DFT results

With RPBE, we obtain for interstitial Si in WSi2 [I4/mmm] (remark: the same calculation in r2SCAN missed its lab check on diffusion in compounds; may not be converged with the cell's size) an E<sub>a</sub> for diffusion in the a–b plane, formation energy included, stoichiometric material at 300 °C of 6.03 eV and a c-axis diffusion activation energy Q, E<sub>f</sub> + E<sub>m</sub>, stoichiometric composition at 300 °C of 7.73 eV.

Calculations on an adatom of molybdenum on the C11b MoSi<sub>2</sub>(110) surface with a top layer of both molybdenum and silicon (non-reconstructed surface) with r²SCAN (remark: this method missed its lab check on pure metals' adatoms; its lowest form is Mo on Si's site plus Si adatom; uses lower magnetic states in which it wasn't relaxed; this ideal face wouldn't be stable in equilibrium; may not be converged with the cell's size) yield an E<sub>a</sub> of diffusion ∥ [-110], formation energy included, stoichiometric crystal at 300 °C of 3.83 eV and an activation energy for diffusion perpendicular to [-110] (formation + migration), stoichiometric crystal at 300 °C of 3.70 eV.